Simulation summary

Task: estimate the DD-PBE0 on HSE06 geometries result for the Nb-Sc pair (Nb_Zr–Sc_Zr) in m-ZrO2 (charge +1, spin 1/2, about C1 symmetry, nucleus: Nb with 7 O at 1.87 to 2.32 Å, part of the defect, 4.27 Å from the atom with the most spin) (remark: not checked against measurements; a lower, rearranged state exists).
Answer: quadrupole coupling eQVzz/h of ⁹³Nb -60.4 MHz

Q: What does PBEsol on HSE06 geometries give for the C-Nb pair (C_O–Nb_Hf) in monoclinic HfO2 (P21/c) (charge -2, spin 1/2, on the O site with 4 Hf at a mean 2.20 Å, about C1 symmetry, nucleus: Nb with 1 C at 1.99 Å and 6 O at 2.10 to 2.36 Å, part of the defect and with the most spin) (remark: not checked against measurements)?
A: The quadrupole coupling eQVzz/h of ⁹³Nb is 103 MHz.